DFT results

FeCoNi (#107); EAM (force field) (remark: without LO-TO splitting); ω$_{max}$(Γ): 263 cm⁻¹
TlGaSSe (#156); SevenNet-0+D3(BJ) (machine-learned potential) (remark: without LO-TO splitting); ω$_{max}$(Γ): 251 cm⁻¹
InTiF$_4$ (#215); DFT-PBE (remark: without LO-TO splitting); ω$_{max}$(Γ): 525 cm⁻¹
MgTiNi$_2$Bi$_2$ (#160); DFT-PBEsol (remark: without LO-TO splitting); ω$_{max}$(Γ): 257 cm⁻¹
CrFeCoZn (F-43m); DFT-PBEsol (remark: without LO-TO splitting); ω$_{max}$(Γ): 274 cm⁻¹
carbon (#166), 2D sheet, 2L; optB86b-vdW (remark: without LO-TO splitting); ω$_{max}$(Γ): 1568 cm⁻¹
ordered In$_{0.5}$Ga$_{0.5}$Sb (#156); DFT (r2SCAN) (remark: without LO-TO splitting); ω$_{max}$(Γ): 207 cm⁻¹
ScSbSe$_2$Te (#160); DFT (LDA) (remark: without LO-TO splitting); ω$_{max}$(Γ): 258 cm⁻¹
ordered InTe$_{0.5}$Se$_{0.5}$ (#160); PET-OMAD-S+D3(BJ) (machine-learned potential) (remark: without LO-TO splitting); ω$_{max}$(Γ): 214 cm⁻¹
FeNi$_3$B$_4$ (#38); SevenNet-l3i5 (machine-learned potential) (remark: doubtful: it relaxed to a cell whose proportions differ from the given one's by over 8%; without LO-TO splitting); ω$_{max}$(Γ): 769 cm⁻¹
VTaC$_2$ (#123); SevenNet-0 (machine-learned potential) (remark: without LO-TO splitting); ω$_{max}$(Γ): 576 cm⁻¹
MnSiSb$_2$ (#156); PET-OMat-S (machine-learned potential) (remark: without LO-TO splitting); ω$_{max}$(Γ): 334 cm⁻¹